3C-SiC, Sc substitutional on Si, charge -1, no free-carrier scattering by PBEsol (partly with r2SCAN force constants) + T-matrix and Boltzmann transport (remark: the same calculation in r2SCAN missed its lab check on dopants that give free carriers; the defect's scattering is probably a little low; may not be converged in the phonon mesh; from a small supercell, whose images affect the defect strongly) -> κL at 300 K with 1 × 10¹⁷ defects/cm³ 481 W/(m·K), lattice thermal conductivity at 300 K for a defect concentration of 1 × 10¹⁸ cm⁻³ 468 W/(m·K), κph (T = 300 K, n_def = 1 × 10¹⁹ cm⁻³) 394 W/(m·K), phonon thermal conductivity at 300 K and a defect density of 1 × 10²⁰ cm⁻³ 236 W/(m·K), phonon thermal conductivity at 300 K and a defect density of 1 × 10²¹ cm⁻³ 105 W/(m·K)
methylated amorphous SiO2 (a model of SiOCH), with 2.8 Si-CH3 and 1.4 OH per nm², bis(ethylcyclopentadienyl)ruthenium adsorbed on a full inhibitor layer of (dimethylamino)dimethyl(3,3,3-trifluoropropyl)silane (bound by SiMe2(C2H4CF3)(NMe2) + H* → SiC5H10F3* + C2H7N; 0.7 per nm²), 1.45 nm² cell by optB88-vdW//r2SCAN+rVV10 (remark: not checked against measurements; one patch of a glass that a learned potential made; the slab may have a lower form) -> non-dissociative adsorption energy (negative if bound) -1.00 eV
baddeleyite (ZrO2), As substitutional on O, charge +2, spin 1/2, on the O site with 3 Zr at a mean 2.09 Å, about C1 symmetry by r2SCAN on HSE06 geometries (remark: this charge is never the stable one) -> spin population summed over all As atoms 0.50 electrons, spin population summed over all O atoms 0.33 electrons, spin population summed over all Zr atoms 0.17 electrons
β-Si3N4(0001) (6.0 NH2/nm², 6.0 NH/nm²), surface N atom (bonded to H and Si, and to Hf of the adsorbate; accepting an H bond from N; 0.1 Å above the adsorbate-free surface's top heavy atom) beside the adsorbed product of the step N-Hf(NEtMe)3* + N2H4 → N-Hf(NEtMe)2(NHNH2)* + HNEtMe (earlier: Hf(NEtMe)4 binds at N-H and loses NEtMe as HNEtMe), coverage 0.67 per nm² by r2SCAN on r2SCAN+rVV10 geometries (remark: the product may have lower forms) -> ground-state Bader charge of N -1.80 e, net Bader charge of the core-ionized nitrogen atom, core-hole charge included -1.47 e
Ru(tmm)(CO)3 adsorbed on Ru(10-15), tmm: trimethylenemethane by RPBE//rev-vdW-DF2 (remark: the same calculation in rev-vdW-DF2 missed its lab check on binding energies) -> adsorption free energy in the harmonic approximation at 200 °C and 10 Pa -0.85 eV, adsorption free energy in the harmonic approximation at 300 °C and 10 Pa -0.55 eV, adsorption free energy in the harmonic approximation at 400 °C and 10 Pa -0.26 eV
isolated neutral Te–W diatomic system, lowest electronic state found, classical scattering by the repulsive part of the potential, by centre-of-mass energy by scalar-relativistic ωB97M-V (remark: not checked against measurements) -> cross section for momentum transfer at an energy of 100 eV 5.77 Å², cross section for momentum transfer at an energy of 300 eV 3.71 Å², cross section for momentum transfer at an energy of 1000 eV 2.11 Å², cross section for momentum transfer at an energy of 3000 eV 1.19 Å²
o-HfO2 (space group Pca21), vacancy-vacancy pair (V_Hf–V_O), charge -1, spin 1/2, on the O site with 3 Hf at a mean 2.10 Å, about C1 symmetry, nucleus: Hf with 7 O at 2.06 to 2.25 Å, 3.79 Å from the atom with the most spin by HSE (remark: this charge is never the stable one; the electron may be partly the host's own; the isotropic part lacks core polarization) -> ¹⁷⁷Hf HFC principal value Aii (lowest in magnitude) -3.30 MHz, principal component of A(¹⁷⁷Hf) with the second-largest magnitude -6.59 MHz, hafnium-177 hyperfine interaction tensor eigenvalue farthest from zero -6.82 MHz
RhCl(CO)2 adsorbed on Rh(111) already carrying 4.0 NH adsorbates per square nanometre, 1.01 nm² cell by r2SCAN+rVV10//rev-vdW-DF2 (remark: the same calculation in rev-vdW-DF2 missed its lab check on clean surfaces; the slab's lower magnetic state isn't used) -> adsorption energy (negative values indicate binding) -3.95 eV, adsorption energy difference from the bare surface (positive if weaker) 0.18 eV